First-principles data

When a C atom (in a molecule with no bond to the surface; bonded to 3 H and C; one of 3 alike) of intact adsorbed tBuOH on amorphous SiO2 with 4.1 OH per nm² (coverage 0.69 per nm²) is calculated with HSE06 ΔSCF on r²SCAN+rVV10 geometries (remark: not checked against measurements; one small patch, and a learned potential made the glass; the surface is metastable, as it has a lower form), the core-level C 1s binding-energy shift (relative to C bonded to 3 H and C in gaseous tBuOH) is -0.08 eV. We ran PBEsol ΔSCF on r²SCAN+rVV10 geometries on a C atom (in C11H19O2; bonded to 4 C; one of 2 alike) of reacted 2,2,6,6-tetramethyl-3,5-heptanedione (enol) (split into C11H19O2 (on Hf) and H (on O)) on hydroxylated m-HfO2(-111) slab with 2.3 singly coordinated and 2.3 bridge-bonded OH groups per nm² of surface (coverage 0.57 per nm²) (remark: not checked against measurements; other products may be lower) and found that its core-level C 1s binding-energy shift (relative to C bonded to 4 C in gaseous Hthd, a mean over 2 such atoms) is -0.35 eV. We ran r²SCAN ΔSCF on r²SCAN+rVV10 geometries on a C atom (in a molecule with no bond to the surface; bonded to 2 N) of intact adsorbed 1,3-dimethylimidazol-2-ylidene on hydroxylated (0001) surface of α-Al2O3 with a bridging OH density of 15.3 nm⁻² (coverage 0.73 per nm²) (remark: not checked against measurements) and found that its C 1s BE shift referenced to C bonded to 2 N in the free 1,3-dimethylimidazol-2-ylidene molecule is -0.23 eV, its initial-state part of the C 1s shift (relative to C bonded to 2 N in gaseous IMe) is 0.63 eV and its final-state (screening) part of the C 1s shift (relative to C bonded to 2 N in gaseous IMe) is -0.86 eV.